Computed values

crystal & space group & system & functional & DOS near E$_F$ (about ±0.4 eV) [states/eV per atom] \\
\hline
Sn$_4$S$_3$SeTe$_4$ & Cm & - & r2SCAN & 0.316 \\
hexagonal Pd$_2$Ge & P$\bar{6}$2m & Pb-on-Pd substitution (Pb$_{\mathrm{Pd}}$) (11-fold site), 16.7% Pb doping & PBEsol & 0.360 \\
Ta$_2$Mo$_2$Se$_7$Te & Pm & - & SG4 & 0.578 \\
MoReSn$_2$S$_8$ & P$\bar{6}$m2 & Bi-on-Mo substitution (Bi$_{\mathrm{Mo}}$), on 1 of 4 sublattice sites & rVV10 & 0.302 \\